When InAl4AsSb4 [R3m] is calculated with HISS, the theoretical energy gap is 0.82 eV.
When La3PSe2 [Immm] is calculated with HSEsol, the theoretical energy gap is 0.00 eV.
We ran PBEsol on ScHfAu4 (1 1 0) [P4/mmm] (film thickness 5.0 Å) and found that its theoretical energy gap is 0.00 eV.
When Bi3As5Se12 [Pm] is calculated with r²SCANh, the theoretical energy gap is 1.12 eV.
We ran HSEsol on a film with its surfaces parallel to the (010) planes of FrLi2As (roughly 14 angstroms thick, using the ordered phase's crystallographic axes) and found that its theoretical energy gap is 1.13 eV.
When Cu2Ga2TeS3 [C2] is calculated with HSE06, the theoretical energy gap is 1.79 eV.
When Au5Sn4 (1 0 1) [I4/m] (film thickness 11.3 Å) is calculated with HSE06, the theoretical energy gap is 0.00 eV.
When CrTaC2 (1 1 0) [P4/mmm] (film thickness 4.3 Å) is calculated with HISS, the theoretical energy gap is 0.00 eV.
We ran HSE06 on NiBiO4 (1 1 0) [I4_1md] (film thickness 9.5 Å) and found that its theoretical energy gap is 1.35 eV.
When NiAl2 (1 0 0) [I4/mmm] (film thickness 10.0 Å) is calculated with HSE06, the theoretical energy gap is 0.00 eV.
We ran HSE06 on LiLa2AuO2Se2 [P-4m2] and found that its theoretical energy gap is 2.16 eV.
We ran HSE12 on the (11-20) surface of HfTiN2 [P63/mmc] (4.6 Å film) and found that its theoretical energy gap is 0.00 eV.
When Sr2Ag2Ge [C2/c] is calculated with SOGGA, the theoretical energy gap is 0.00 eV.
When Ni2AgSn4 (10-11) [R-3m] (film thickness 10.9 Å) is calculated with HSE12s, the theoretical energy gap is 0.00 eV.
We ran revM06 on K2Sb2STe3 [P1] and found that its theoretical energy gap is 3.03 eV.
When the (100) surface of GaAl2AsSb2 [I-4m2] (6.4 Å film) is calculated with HSE06, the theoretical energy gap is 0.46 eV.